Calculated properties

α-Y2Si2O7, neutral Vac_O (site 10 of 14), 44-atom cell / HSE / average nearest-neighbor outward relaxation at the defect site -0.165 Å / largest host-atom relaxation distance 0.165 Å
SrPdAuGa2 in Cmme, #67, neutral Au_Ga (4-fold site), 30-atom cell / r²SCAN / average nearest-neighbor outward relaxation at the defect site 0.153 Å / largest host-atom relaxation distance 0.156 Å
Sc2TaRh9 in P4/mmm, #123, neutral Vac_Ta, 48-atom cell / r²SCAN / average nearest-neighbor outward relaxation at the defect site -0.045 Å / largest host-atom relaxation distance 0.062 Å
Cd5ZnS4Se2 in Pmm2, #25, neutral Vac_S (site 2 of 3), 24-atom cell / r²SCAN / average nearest-neighbor outward relaxation at the defect site -0.288 Å / largest host-atom relaxation distance 0.550 Å
Nb2Ni3Si in R-3m, #166, neutral Si_Ni, 24-atom cell / r²SCAN / average nearest-neighbor outward relaxation at the defect site 0.006 Å / largest host-atom relaxation distance 0.086 Å
VPt14Zn in P4/mmm, #123, neutral Va_Pt (site 1 of 5), 32-atom cell / r²SCAN / average nearest-neighbor outward relaxation at the defect site -0.042 Å / largest host-atom relaxation distance 0.054 Å
CoPdGe4 in R-3m, #166, neutral Vac_Pd, 24-atom cell / r²SCAN / average nearest-neighbor outward relaxation at the defect site -0.073 Å / largest host-atom relaxation distance 0.307 Å
Ir4Ga3Al in P4/mmm, #123, neutral Ir_Al, 32-atom cell / r²SCAN / average nearest-neighbor outward relaxation at the defect site 0.070 Å / largest host-atom relaxation distance 0.104 Å